## AlClI* dissociating to AlCl* + I* on Al/Cu-terminated θ-CuAl2(101)
r2SCAN+rVV10//rev-vdW-DF2 results
remark: this method puts whole depositions too far uphill
surface reaction energy ΔE, each adsorbate in its own cell: -0.30 eV

## α-cristobalite SiO2(101) with 4.9 single silanols per nm², reaction O-WF5* + tBuOH → O-WF4(OtBu)* + HF (co-reactant's ligand exchange; following O-H* + WF6 → O-WF5* + HF; the grafted W is bonded to one O of the surface), 1.63 nm² cell
rev-vdW-DF2//r2SCAN+rVV10 results
remark: r2SCAN+rVV10 missed its lab check on barriers; a higher saddle may lie on the way
intrinsic activation energy (adsorbed state to transition state): 1.10 eV
relative energy of the TS (separated reactants = 0): 0.16 eV
transition-state energy relative to the adsorbed products: 0.75 eV

## O vacancy plus added H and F near the interface between amorphous SiO2 and the amorphous InGaZnO4 beneath it, 0.3 Å into the amorphous SiO2 from interface 1
r2SCAN results
remark: one site in one model; a nearby site is lower; a lower state of another sort isn't counted; not checked against measurements
passivation reaction energy, atom exchange with H2 and F2 molecules, negative for an exothermic reaction, with the Fermi level at mid-gap of amorphous InGaZnO4: -5.97 eV
ΔE_pass for passivation by HF (exothermic < 0), EF at midgap of a-InGaZnO4: -3.15 eV

## amorphous Ga2O3, O atom (bonded to 3 Ga; 3.78 Å from the defect) at interstitial H (charge +1; as a hydroxyl; nearest metals Ga at 2.5 Å, Ga at 2.5 Å, Ga at 2.8 Å, Ga at 2.9 Å and Ga at 3.2 Å)
r2SCAN results
remark: not checked against measurements; a learned potential made the glass; includes a lasting rearrangement of the glass; without the cell's charged background, about 0.2 eV higher per unit of positive charge; with the core hole its sign may differ
initial-state oxygen 1s core-electron binding energy minus its mean value in the film without defects: 0.39 eV
defect-induced initial-state shift in the O 1s binding energy of the same atom: 0.00 eV

## H2O* on Mo(110) at an EtCp precoverage of 2.3 nm⁻², 1.75 nm² cell
optB88-vdW//rev-vdW-DF2 results
remark: the same calculation in rev-vdW-DF2 missed its lab check on clean surfaces
energy of adsorption (negative = exothermic): -0.33 eV

## SeZn [F-43m, cubic], missing selenium atom at the zinc-terminated core of the 30° Shockley partial, Burgers vector 1/6⟨112⟩, line along ⟨110⟩, glide plane (111), core structure: glide set, unreconstructed, one defect per 16.0 Å of line
HSE06 on r2SCAN geometries results
remark: the same calculation in r2SCAN missed its lab check in Si
segregation energy from the bulk (charge state +2) to the dislocation core (charge state 0), Fermi level at mid-gap, sign chosen so that positive means attraction: 0.45 eV
defect–dislocation interaction energy at defect charge q = +2, with attraction counted as positive: -0.48 eV
defect–dislocation interaction energy at defect charge q = 0, with attraction counted as positive: 0.82 eV

## Li adatom on freestanding 1H-MoS2 (monolayer, ε = 6% biaxial tension) with one S vacancy on each side, nearest to each other
r2SCAN+rVV10 results
remark: this method missed its lab check
binding strength at the deepest site, measured from the isolated atom (positive if bound): 3.14 eV
ETS (through-sheet penetration, free atom = 0): -1.97 eV
energy relative to bulk Li at its deepest site: -1.52 eV
ETS for penetration vs. bulk Li: -0.35 eV
lowest-energy-site energy with respect to an adatom on the pristine monolayer: -0.33 eV
energy at the top of the pass-through path measured from the adatom state on the pristine monolayer: 0.84 eV

## amorphous ternary oxide containing indium and zinc in a mole ratio of 1 to 5, O atom (neighbours Zn at 1.89 Å (which has 3 O), Zn at 1.95 Å (4 O), Zn at 2.10 Å (5 O), In at 2.19 Å (5 O)), defect-free, quenched sample 6, 1 eV broadening, energy scale calibrated to ZnO's measured peak
r2SCAN with a full core hole results
remark: such values missed their lab check; a learned potential made the glass
X-ray absorption onset E_onset at the O K edge (0.25 Mb criterion): 531.85 eV
center of mass of the O K-edge XAS spectrum between 528 and 548 eV: 538.62 eV
O K-edge NEXAFS peak position (1st of 4): 533.5 eV
energy of the 2nd of 4 maxima in the oxygen K-edge X-ray absorption spectrum: 535.0 eV
photon energy at the 3rd of 4 O K-edge absorption maxima: 537.5 eV
position of the 4th of 4 absorption peaks at the O K edge: 540.9 eV

## a-Y2O3/a-SiO2 interface with a nearby oxygen vacancy, 5.3 Å into the amorphous Y2O3 from interface 1, at a site bonded to 3 Y
HSE06 results
remark: one site in one model
net spin polarization N↑ − N↓ in charge state +2: 0.00 μ_B
shortest Y···Y separation across the vacancy, charge state +2: 3.82 Å

## InP, P–P complex (P(In)–P(In)), charge +1, spin 1/2, about C1 symmetry
HSE06 results
remark: this charge is never the stable one
total spin population on the In atoms: 0.17 electrons
total spin population on the P atoms: 0.83 electrons

## gaseous AlMe(OH)2, name: dihydroxo(methyl)aluminium
G0W0@ωB97X-D3(BJ)//ωB97X-D3(BJ) results
IE of occupied level 1, numbered from the top with degenerate levels merged: 11.2 eV

## AlAs [F-43m, cubic], under a constant hydrostatic pressure of 8 GPa, in shear on (111) along [11-2], other stresses relaxed, stress and strain counted from the hydrostatic state
PBEsol results
Cauchy shear stress at 21% shear strain: 3.26 GPa
Cauchy shear stress at 24.5% shear strain: 3.29 GPa
Cauchy shear stress at 28% shear strain: 3.16 GPa